First-principles data

r2SCAN+rVV10 predicts that substitutional Ti–S vacancy complex, with Ti at the W site, in freestanding monolayer 2H-WS2 has a stable charge state at midgap Fermi level of -1 e. dielectric-dependent range-separated hybrid r2SCAN predicts that potassium ad-atom on a single freestanding sheet of 2H-phase MoTe2 (remark: a charge is only barely stable) has a stable charge state at midgap Fermi level of 1 e, a q_max (stable charge states) of 1 e and a lower end of the range of stable charges of -1 e. r2SCAN+rVV10 gives free-standing 2H-WSe2 ML with Hf at one W site and an H atom adsorbed beside it a stable charge state at midgap Fermi level of -1 e. rev-vdW-DF2 gives a vacancy of Mo beside O on S's site in free-standing monolayer 2H-MoS2 a stable charge state at midgap Fermi level of 0.00 e. HSE predicts that Mo on Se's site beside a vacancy of Se in the same plane in free-standing monolayer 2H-MoSe2 has a stable charge state at midgap Fermi level of 0.00 e, a q_max (stable charge states) of 1 e and a lower end of the range of stable charges of -1 e. rev-vdW-DF2 predicts that 1T-SnS2 (monolayer, free-standing), defect: Cl adatom has a stable charge state at midgap Fermi level of 1 e. r2SCAN+rVV10 gives Cl substituting for Bi in free-standing monolayer BiOCl a stable charge state at midgap Fermi level of -1 e. r2SCAN+rVV10 predicts that a vacancy of Te beside a vacancy of Te across the layer in free-standing monolayer 2H-WTe2 has a stable charge state at midgap Fermi level of 0.00 e.